According to DFT (LDA), the (11-20) surface of KBiSeTe [R3m] (10.9 Å film) has an ionization energy of 4.59 eV.